First-principles data

[r2SCAN] ZrFeCo (Imma), neutral V_{Zr} defect, Zr-rich regime: E_f = 1.95 eV
[r2SCAN] BaRh2Ge4S6 (Pbca), neutral V_{Rh} defect, Rh-rich regime: E_f = 3.99 eV
[r2SCAN] AlTi4N3 (P63/mmc), neutral N vacancy, N-rich: E_f = 3.48 eV
[r2SCAN] defect chalcopyrite ZnGa2Se4 (I-4), neutral Ga vacancy, Ga-rich: E_f = 3.51 eV
[r²SCAN+U] Li2Mn2O3 (R-3m), neutral V_{O} defect, O-rich regime: E_f = 5.30 eV
[r2SCAN] Cu4CdZnSn2S8 (P-42m), neutral V_{Zn} defect, Zn-rich regime: E_f = 2.16 eV
[r2SCAN] InTa2Se2S2 (Imm2), neutral V_{S} defect, S-rich regime: E_f = 3.24 eV
[r²SCAN+rVV10] Cd4BeSe5 (I-4), neutral V_{Se} defect, Se-rich regime: E_f = 2.73 eV